Calculated properties

r²SCAN+rVV10 run on CaWO4 (112)/Cu (111) interface finished: interfacial distance = 1.46 Å